CoCu₂NaF₆ [P1, No. 1]; HSE; sizes of the largest moments within atomic spheres (Co): 2.64 μB; sizes of the largest moments within atomic spheres (Cu): 0.62 μB
NaLiNpSe3 [P21/m]; r2SCAN+rVV10; quadrupole coupling size (Li): 0.038 MHz; highest NQR line (Li): 0.020 MHz
V₄NiCuO₁₂ [C2, No. 5]; r2SCAN+U; hole mass (at 8° from the normal to the ab plane): 15 m_e
AgIrCa₆Sr₂ [Fm3̄m, No. 225]; r²SCAN; mean Bader basin volume (Sr): 41.6 Å³; mean Bader basin volume (Ca): 24.4 Å³; mean Bader basin volume (Ir): 87.0 Å³; mean Bader basin volume (Ag): 73.0 Å³